With HSE06 + spin-orbit coupling, we obtain for the Cd₀.₆₂₅Hg₀.₃₇₅Se/ZnTe interface grown on ZnTe(001) a conduction band discontinuity ΔE_c (positive if higher in ZnTe) of 1.799 eV, a valence band discontinuity ΔE_v (positive if higher in Cd0.625Hg0.375Se) of -0.507 eV, a calculated E_g(Cd0.625Hg0.375Se) of 0.698 eV and a calculated E_g(ZnTe) of 1.989 eV.
With r2SCAN+rVV10 with HSE06 band edges, we obtain for the P6₃/mmc Ru (0001)/P4̄m2 InGaP₂ (100) [zincblende (110)] contact (remark: this method failed a lab check: a barrier's change between two metals on one substrate) a barrier height Φ_Bn of 0.47 eV and a barrier height Φ_Bp of 1.31 eV.